Q: What does DFT (PBEsol) give for the Mg-La compound MgLa2 in Cmcm ((001) in-plane biaxial strain of -0.5%) (remark: without LO-TO splitting)?
A: The highest zone-center phonon frequency is 197 cm-1.

Q: What does PET-MAD-S 1.6 (machine-learned potential) give for Sc2InAlN4 (scandium indium aluminum nitride) in P4mm (remark: without LO-TO splitting)?
A: The highest zone-center phonon frequency is 762 cm-1.

Task: estimate the hybrid DFT (HSE06) result for the Ti-Rh compound TiRh7 in Fm-3m ((001) in-plane biaxial strain of +3%) (remark: without LO-TO splitting).
Answer: highest zone-center phonon frequency 247 cm-1

Task: estimate the DFT (r2SCAN) result for indium(I) sulfide in P-3m1 (remark: without LO-TO splitting).
Answer: highest zone-center phonon frequency 127 cm-1

Q: What does DFT (PBEsol) give for WAl2 in Cmcm (at 6 GPa) (remark: without LO-TO splitting)?
A: The highest zone-center phonon frequency is 441 cm-1.

Task: estimate the rVV10 result for TlGaSSe in R3m (remark: without LO-TO splitting).
Answer: highest zone-center phonon frequency 264 cm-1

Q: What does DFT (PBEsol) give for Ca4SeSF4 in C2/m (remark: without LO-TO splitting)?
A: The highest zone-center phonon frequency is 319 cm-1.

Task: estimate the EAM (force field) result for PtAu3 in C2/m (-1.2% biaxial strain in the (001) plane) (remark: without LO-TO splitting).
Answer: highest zone-center phonon frequency 136 cm-1

Q: What does PET-OMAD-S (machine-learned potential) give for the Na-Ba compound Na2Ba in P6_3/mmc (remark: without LO-TO splitting)?
A: The highest zone-center phonon frequency is 144 cm-1.

Q: What does DFT (r2SCAN) give for RbOsF6 (rubidium osmium fluoride) in R-3 (remark: without LO-TO splitting)?
A: The highest zone-center phonon frequency is 677 cm-1.

Task: estimate the DFT (PBEsol) result for Li2MgZnN2 (lithium magnesium zinc nitride) in R3m (remark: without LO-TO splitting).
Answer: highest zone-center phonon frequency 551 cm-1

Q: What does hybrid DFT (HSE06) give for β-MoNi4 ((001) in-plane biaxial strain of -3%) (remark: without LO-TO splitting)?
A: The highest zone-center phonon frequency is 282 cm-1.

Q: What does DFT (r2SCAN) give for In3AlN3As in P3m1 (remark: without LO-TO splitting)?
A: The highest zone-center phonon frequency is 692 cm-1.

Q: What does PET-OMat-S (machine-learned potential) give for Sn3Ge3Si4 in R3m (remark: without LO-TO splitting)?
A: The highest zone-center phonon frequency is 399 cm-1.

Task: estimate the hybrid DFT (HSE06) result for BaCaAs2 (barium calcium arsenide) in P-6m2 (uniaxial strain ε = -1% along [1-100]) (remark: without LO-TO splitting).
Answer: highest zone-center phonon frequency 230 cm-1

Q: What does DFT (PBEsol) give for Ga2AlAs3 (gallium aluminum arsenide) in P3m1 (P = 1 GPa) (remark: without LO-TO splitting)?
A: The highest zone-center phonon frequency is 369 cm-1.

Task: estimate the PET-OMAD-S (machine-learned potential) result for BaMgAg2V2O8 in P-3 (remark: without LO-TO splitting).
Answer: highest zone-center phonon frequency 856 cm-1

Task: estimate the rVV10 result for Pt2Se3Te in P3m1 (remark: without LO-TO splitting).
Answer: highest zone-center phonon frequency 200 cm-1

Task: estimate the hybrid DFT (HSE06) result for the Mg-Ti-Pd compound MgTiPd2 in Fm-3m (fixed MgHfPd2 cell) (remark: without LO-TO splitting).
Answer: highest zone-center phonon frequency 251 cm-1

Q: What does DFT (r2SCAN) give for Al2GeSe in I-42d ((001) in-plane biaxial strain of +1%) (remark: without LO-TO splitting)?
A: The highest zone-center phonon frequency is 390 cm-1.

Q: What does DFT (r2SCAN) give for Ag3PS4 in P-43m (+0.5% biaxial strain in the (111) plane) (remark: without LO-TO splitting)?
A: The highest zone-center phonon frequency is 478 cm-1.

Q: What does PET-MAD-S 1.6 (machine-learned potential) give for TaW2MoN4 (tantalum tungsten molybdenum nitride) in Pmm2 (remark: without LO-TO splitting)?
A: The highest zone-center phonon frequency is 574 cm-1.

Q: What does HSE06+D3 give for LaHBrI in R3m (P = 1 GPa) (remark: without LO-TO splitting)?
A: The highest zone-center phonon frequency is 988 cm-1.

Task: estimate the DFT (PBEsol) result for Ba2LaNbO6 in I4/m (-0.8% uniaxial strain along [100]) (remark: without LO-TO splitting).
Answer: highest zone-center phonon frequency 760 cm-1

Q: What does PET-OMat-S (machine-learned potential) give for Li2NaInCl6 (lithium sodium indium chloride) in R3 (remark: without LO-TO splitting)?
A: The highest zone-center phonon frequency is 267 cm-1.

Q: What does PET-OMat-S (machine-learned potential) give for lanthanum lutetium oxide in P3m1 (P = 3 GPa) (remark: without LO-TO splitting)?
A: The highest zone-center phonon frequency is 523 cm-1.

Task: estimate the MACE-MPA-0 (machine-learned potential) result for the Sc-Co-Al-Sn compound Sc3CoAl3Sn2 in P-62m (remark: without LO-TO splitting).
Answer: highest zone-center phonon frequency 341 cm-1

Q: What does DFT (r2SCAN) give for Pb3Sn2SeTe4 in I4mm (uniaxial strain ε = +2.4% along [100]) (remark: without LO-TO splitting)?
A: The highest zone-center phonon frequency is 141 cm-1.

Task: estimate the PET-OMAD-S (machine-learned potential) result for the Ca-Mg-Pd compound Ca2MgPd2 in Immm (+2.4% biaxial strain in (001), no Poisson relaxation) (remark: without LO-TO splitting).
Answer: highest zone-center phonon frequency 254 cm-1

Task: estimate the hybrid DFT (HSE06) result for the Lu-Ni-Sn compound LuNi4Sn in Cmmm (remark: without LO-TO splitting).
Answer: highest zone-center phonon frequency 323 cm-1

Task: estimate the DFT (PBEsol) result for CaMg2SbAs in P3m1 (remark: without LO-TO splitting).
Answer: highest zone-center phonon frequency 262 cm-1

Q: What does HSE06+D3 give for CaAgSeBr in R-3m (on the lattice of CaAgSeI) (remark: without LO-TO splitting)?
A: The highest zone-center phonon frequency is 234 cm-1.